DFT results

| formula | symmetry | functional | calculated Eg [eV] |
|---|---|---|---|
| ZrTe2S | P2_1/m | HSE06+D3(BJ) | 0.00 |